Simulation summary

Q: What does SCAN+rVV10 give for LaPtGe (I4_1md) (remark: doubtful: it includes the strain energy of another functional's geometry)?
A: The formation energy per atom is -1.33 eV atom⁻¹.

Task: estimate the DFT (PBEsol) result for Pd5Pb7 (I4mm).
Answer: formation energy per atom -0.21 eV atom⁻¹